Computed values

Task: estimate the HISS result for intermetallic TaRuFeZn [F-43m].
Answer: net magnetic moment μ 0.28 μ_B/atom

Q: What does DFT (LDA) give for CdI2O2Pb2 [C2/m]?
A: The frequency of the lowest Γ-point optical mode (negative values denote imaginary frequencies) is 48.97 cm^-1.